{"formula": "BaAgBiTe3", "sg": "P21/m", "xc": "DFT (PBEsol)", "polycrystalline transverse sound velocity [km/s]": 1.584, "Debye characteristic temperature from elastic data [K]": 163.2}